Computed values

GFN1-xTB (tight binding) run on Al3In3P4As2 in #156 finished: lowest optical phonon frequency at Γ (imaginary shown as negative) = 20.47 cm-1